Simulation summary

When an ordered monolayer of the phosphonic acid C12H27O3P (R-PO(OH)2 → RPO3H* + H*, R = dodecyl, H* on a surface anion) on bare monoclinic HfO2(-111) (2.29 molecules per nm², 1 per cell) is calculated with r²SCAN+rVV10 on rev-vdW-DF2 geometries (remark: this kind of calculation missed its lab check; such changes were mostly too negative; protons moved, so the layer isn't quite the equation's product), the work function shift relative to the uncoated surface, from the vacuum potential step in the absence of band bending is -1.27 eV. When HCOOH on partially silylated alpha-cristobalite SiO2(101) with 2.4 OSiMe3 and 2.4 OH per nm² (coverage 0.61 per nm², intact) is calculated with r²SCAN+rVV10 (remark: not checked against measurements; distant slab atoms move, so it may depend on the cell's size; one of several forms of this termination; at best metastable, as a reacted form is lower in r2SCAN+rVV10), the adsorption energy, defined as E(adsorbate/surface) − E(surface) − E(free adsorbate) is -0.78 eV. We ran rev-vdW-DF2 on the TS for inward diffusion of O at Al-terminated Al3Ta(110) (1.4 O atoms/nm², between its most stable site up to 2.15 Å deep and that 2.15 to 4.3 Å deep) and found that its wavenumber ν̃ of the lower of two localised O modes across the path in a static lattice is 378 cm^-1 and its higher frequency of the two O modes orthogonal to the reaction coordinate in a rigid host is 463 cm^-1. We ran r²SCAN+rVV10//rev-vdW-DF2 on the reaction PH* → H* + P* on Rh(211) (remark: not checked against measurements; the slab's lower magnetic state isn't used) and found that its energy change of the surface reaction, each species adsorbed on its own is -0.54 eV. We ran r²SCAN ΔSCF on the complex formed by substitutional Se and Cl at an interstitial site (Se_Si–Cl_i) in Si (charge +1, atom: Cl with 1 Si at 2.06 Å, part of the defect) (remark: such values missed their lab check, which had only other elements; one k-point can split like atoms by about 0.3 eV) and found that its ΔEB(Cl 2p) relative to Cl_i (q = +1) is -1.25 eV, its initial-state term of ΔEB(Cl 2p) (reference: interstitial Cl, defect charge +1) is -1.39 eV and its final-state contribution to the Cl 2p core-level shift relative to interstitial Cl in charge state +1 is 0.14 eV. We ran r²SCAN-D4//ωB97X-D3(BJ) on the reaction AsCl2(g) + e⁻ → AsCl⁺(g) + Cl⁻(g) + e⁻ (remark: not checked against measurements) and found that its thermochemical onset at 0 K is 8.72 eV. We ran RPBE//rev-vdW-DF2 on the reaction Mo(C6H6)* + O* → Mo(cyclo[CCHCHCHCHCH])* + OH* on Mo(111) (remark: this method puts whole depositions too far uphill) and found that its energy change of the surface reaction, each species adsorbed on its own is 0.65 eV. When a Cd atom occupying a Ga lattice site (Cd_Ga) in GaN (charge -1, no free-carrier scattering, 1e20 defects/cm³) is calculated with PBEsol (partly with r²SCAN force constants) + T-matrix and Boltzmann transport (remark: the same calculation in r2SCAN missed its lab check on dopants that give free carriers; the defect's scattering is probably a little low), the lattice thermal conductivity perpendicular to the c axis at 300 K is 118 W/m-K and the phonon thermal conductivity parallel to the c-axis at T = 300 K is 116 W/m-K. When the gas-phase dissociation InMe(NMe2)2⁻ → InMe(NMe2)⁻ + NMe2 is calculated with ωB97M-V//ωB97X-D3(BJ) (remark: not checked against measurements), the dissociation energy (T = 0 K) is 1.41 eV. When a free-standing 3.04 nm thick (110) film of NiAl [Pm-3m] (15 atomic layers, with 8.6 H atoms/nm² adsorbed in an ordered layer on the top face, 300 K, current along [1-10]) is calculated with PBEsol on rescaled r²SCAN geometries (remark: not checked against measurements), the ballistic conductance normalised to width is 28.2 G₀/nm, the ballistic conductance per unit cross-sectional area is 0.720 ×10¹⁵ S/m², the conductance per unit cross section relative to bulk in the ballistic limit is 0.698, the CRTA conductivity divided by the bulk value at identical τ is 0.565 and the ballistic conductance normalized to the clean-film value in the same crystallographic direction is 0.793. We ran r²SCAN+rVV10 on wz-ZnO with a cation-site Ca concentration of 41.7% (stress-free, one quasi-random Zn28Ca20O48 cell) (remark: not checked against measurements) and found that its open-circuit LA velocity along c, vL^D is 5.76 km s⁻¹. We ran PBEsol ΔSCF on r²SCAN+rVV10 geometries on a Cl atom (in ClMoO2; bonded to Mo) of reacted MoO2Cl2 (split into ClMoO2 (on Ga and O) and Cl (on Zn)) on bare a-InGaZnO4 (coverage 0.86 per nm²) (remark: not checked against measurements; one small patch, and a learned potential made the glass; other products may be lower) and found that its EB(Cl 2p3/2) − EB(Cl 2p3/2, Cl bonded to Mo in MoO2Cl2 gas) is -0.66 eV. We ran PBEsol ΔSCF on r²SCAN+rVV10 geometries on an N atom (in C4H12NSi; bonded to 2 C and Si, and to Al of the surface) of reacted SiMe2(NMe2)2 (split into C4H12NSi (on Al and O) and C2H6N (on Al)) on pristine α-Al2O3(0001) (coverage 0.73 per nm²) (remark: its lab check passed, but had no case like this; other products may be lower) and found that its N 1s XPS binding energy referred to the vacuum level of the surface before adsorption and calibrated to a single measured peak is 404.76 eV. When the recoil ejection of CuCl from the surface of initially clean Cu(111) with 4.6 Cl atoms added per nm² (kick along the outward normal to the group CuCl as a whole with ligands that it shared with its neighbours, which has 9 Cu-Cu and 2 Cl-Cu bonds to the surface and whose Cu lies 1.82 Å below the highest atom, 0.66 nm² cell at 0 K) is calculated with RPBE on r²SCAN geometries (remark: the same calculation in r2SCAN missed its lab check on differences between elements' cohesive energies), the rigid separation energy of neutral CuCl from the surface (no atoms relaxed) is 3.20 eV. When Hf0.5Zr0.5O2:Co (Pca2₁, 9.38% cation-site substitution, 4.69% of O sites vacant for charge balance) (stress-free, one quasi-random Zr15Hf14Co3O61 cell, single domain, axis 1 the long one and 3 along the polarization as counted from fluorite) is calculated with DFT (r2SCAN) (remark: not checked against measurements), the stiffness tensor element c44 is 64 GPa, the stiffness tensor element c55 is 60 GPa and the stiffness tensor element c66 is 88 GPa. When Cl substituting for Al at the coincidence interface of NiAl(110) with Ta-terminated WC-type TaN(0001) (one solute atom per 1.51 nm², matched at 13:20 surface cells, rotated by 16.1°, TaN strained by 1.5% and -0.6%) is calculated with DFT (r2SCAN) (remark: not checked against measurements; an idealized interface, with no sites tried inside the TaN; the solute relaxes over 1 Å off that site), the impurity segregation energy at the most favourable site with respect to a substitutional lattice site in bulk NiAl (negative = exothermic) is -1.90 eV. When N2 on (110)-oriented tetragonal MoSi2 with a mixed Mo/Si terminating layer is calculated with rev-vdW-DF2, the change in zero-point vibrational energy (ZPVE) upon adsorption is 0.06 eV, the q_ads (Bader) is -0.31 e, the ΔΦ (after minus before adsorption) at one adsorbate per 1.25 nm² is 0.20 eV and the highest unscaled harmonic adsorbate frequency ω_max is 2108 cm^-1. When Al on Si's site in β-Si3N4 [P63/m] (charge 0, spin 1/2, about Cs symmetry, nucleus: Si with 4 N at 1.72 to 1.77 Å, 1.77 Å from the atom with the most spin, mean of 2 alike) is calculated with PBEsol on HSE06 geometries (remark: the isotropic part lacks core polarization), the ²⁹Si Fermi contact term is 15.7 MHz and the anisotropic ²⁹Si hyperfine constant b (A∥ = a + 2b) is 0.22 MHz. When diffusion of the Si self-interstitial along the (110) twin boundary in MnP-type NiSi is calculated with DFT (r2SCAN) (remark: not checked against measurements; the defect's lowest form includes an antisite, and might come apart), the migration activation energy Ea,m parallel to [001] is 1.37 eV. We ran hybrid DFT (HSE06) on monoclinic Hf0.5Zr0.5O2, space group P21/c, with Ba on 6.25% and Ta on 12.5% of cation sites (stress-free, one quasi-random Hf13Zr13Ta4Ba2O64 cell) (remark: not checked against measurements; the monoclinic phase is strongly distorted) and found that its average high-frequency dielectric constant ε∞ is 4.40. When a Se atom occupying an O lattice site (Se_O) in MgO (neutral, 1e20 defects/cm³, 300 K, relaxation-time approximation) is calculated with r²SCAN + T-matrix and Boltzmann transport (remark: this method missed its lab check), the ν at 50% cumulative κL is 5.6 THz and the phonon mean free path Λ corresponding to a normalized cumulative thermal conductivity of 50% is 31 nm. When the Ir/TaN/Ir trilayer of fcc Ir(111) and rock-salt TaN(001), the TaN being 4 atomic planes thick (listed from the bottom up, matched at 15:10:15 surface cells, strained by up to 1.5%, each crystal's close-packed rows turned from the last one's by 4° then 4°, the two leads twinned) is calculated with DFT (r2SCAN) (remark: this method missed its lab check; an idealized interface), the adhesion energy per unit area at the upper Ir/TaN interface is 4.19 J/m². We ran rev-vdW-DF2 on the reaction AlHF2* → AlF2* + H* on Al-terminated Al3Ti(110) (remark: this method puts whole depositions too far uphill) and found that its energy change of the surface reaction, each species adsorbed on its own is 0.08 eV. When O on Ge's site in diamond-cubic Ge [Fd-3m] (charge -2, O relaxed off the site, like an interstitial beside a vacancy, no free-carrier scattering, 1e20 defects/cm³) is calculated with HSE06 (partly with r²SCAN force constants) + T-matrix and Boltzmann transport (remark: the same calculation in r2SCAN missed its lab check on dopants that give free carriers; rough, as its electronic state depends on the k-points; rough, as an atom is too loosely held to be harmonic; rough, as it relaxed to another structure than r2SCAN's; that move may be an artifact of one k-point), the mean phonon-defect scattering rate at 0.5 THz (force-constant perturbation only) is 0.24 ns⁻¹, the mean phonon-defect scattering rate at 1 THz (force-constant perturbation only) is 19 ns⁻¹, the mean phonon-defect scattering rate at 1.5 THz (force-constant perturbation only) is 96 ns⁻¹, the mean phonon-defect scattering rate at 2 THz (force-constant perturbation only) is 120 ns⁻¹, the mean phonon-defect scattering rate at 3 THz (force-constant perturbation only) is 97 ns⁻¹ and the mean phonon-defect scattering rate at 4 THz (force-constant perturbation only) is 92 ns⁻¹. We ran rev-vdW-DF2 on the F-transfer step from adsorbed SiF3 to the Ru(0001) surface, SiF3* → SiF2* + F* (remark: not checked against measurements) and found that its energy change of the surface reaction, each species adsorbed on its own is 0.71 eV. We ran r²SCAN+rVV10 on a W atom occupying a Zn lattice site (W_Zn) in ZnTe and found that its d_min(W–Te), q = +2 is 2.64 Å, its off-center distance of the W dopant, charge state +2 is 0.07 Å, its d_min(W–Zn), q = -1 is 2.65 Å, its off-center distance of the W dopant, charge state -1 is 2.54 Å, its d_min(W–Zn), q = -2 is 2.62 Å and its off-center distance of the W dopant, charge state -2 is 2.66 Å. We ran r²SCAN+rVV10//rev-vdW-DF2 on the reaction cyclo[CH2CH2CHCHCH]* → CpH* + H* on Si-terminated C54-TiSi2(111) (remark: not checked against measurements) and found that its energy change of the surface reaction, each species adsorbed on its own is 0.28 eV. We ran DD-RSH-CAM on an Ag atom occupying a Sn lattice site (Ag_Sn) in ordered inverse spinel Zn2SnO4 [P4_122] (remark: less sure for a partly filled d or f shell; a charge may not be stable; the host's gap may be too wide) and found that its (2−/3−) defect level above the top of the valence band is 4.71 eV and its (2−/3−) defect level below the bottom of the conduction band is 0.07 eV. When interstitial O at a Σ11 (113)[1-10] symmetric tilt grain boundary in C1-structured CoSi2 (one solute atom per 0.94 nm²) is calculated with RPBE (remark: not checked against measurements), the segregation energy at the most stable site, relative to an interstitial site in bulk CoSi2 (negative = favourable) is -1.15 eV. We ran DD-PBE0 on HSE06 geometries on the complex formed by a B atom occupying a Si lattice site and O at an interstitial site (B_Si–O_i) in 4H-SiC [P6_3mc] (4H polytype, charge 0, spin 1/2, on the hexagonal site of Si, about C1 symmetry, nucleus: Si with 4 C at 1.86 to 1.91 Å, 1.86 Å from the atom with the most spin) (remark: the isotropic part lacks core polarization) and found that its ²⁹Si Fermi contact term is 21.0 MHz and its anisotropic ²⁹Si hyperfine constant b (A∥ = a + 2b) is 0.60 MHz. We ran r²SCAN+rVV10 on atomic Cl adsorbed on hydroxylated monoclinic ZrO2(-111), with 2.3 terminal OH, 2.3 bridging OH and 2.3 H2O per nm² (coverage 0.75 per nm²) and found that its surface distortion energy is 0.48 eV, its ΔE_int of the deformed adsorbate and slab is -1.89 eV, its nonlocal dispersion contribution to the adsorption energy is -0.17 eV, its adsorption-induced change in zero-point energy is 0.03 eV and its highest harmonic ν̃ of the adsorbate is 277 cm^-1. We ran r²SCAN+rVV10 on polar orthorhombic (Pca21) HfO2 with Y on 6.25% of the cation sites and compensating vacancies on 1.56% of the O sites ((111) film at -1% biaxial strain, one quasi-random Hf30Y2O63 cell, single domain, axis 1 the long one and 3 along the polarization as counted from fluorite) (remark: not checked against measurements) and found that its stiffness tensor element c44 is 93 GPa, its stiffness tensor element c55 is 92 GPa and its stiffness tensor element c66 is 130 GPa.